Q: What does r2SCAN shifted to the HSE06 gap give for Er5O4(SeO3)2Cl3 in C2/m?
A: The static index of refraction (electronic only) is 1.90, the high-frequency dielectric constant ε∞ is 3.60, the n at 589 nm is 1.93, the optical birefringence (λ → ∞) is 0.099, the refractive-index anisotropy at 589 nm is 0.106 and the Abbe number is 43.